First-principles data

With DFT-r2SCAN, we obtain for W on C's site in 4H-SiC in P63mc (4H polytype, hexagonal (h) C site, charge +2, W relaxed off the site, like an interstitial beside a vacancy) a W···C contact distance for the 3rd to 4th closest of the C atoms adjacent to W or to its site before relaxation of 2.41 Å, a W–C stretching force constant for the 3rd to 4th nearest C among the neighbors of W and of its initial site of 3.5 eV/Å², a W–Si distance (4th to 5th nearest Si among the neighbors of W and of its initial site) of 2.49 Å, a W–Si stretching force constant for the 4th to 5th nearest Si among the neighbors of W and of its initial site of 8.3 eV/Å², a W–Si distance (6th nearest Si among the neighbors of W and of its original site) of 3.30 Å and a radial force constant for the 6th shortest W–Si contact (counting Si atoms neighbouring W or its unrelaxed site) of -2.5 eV/Å².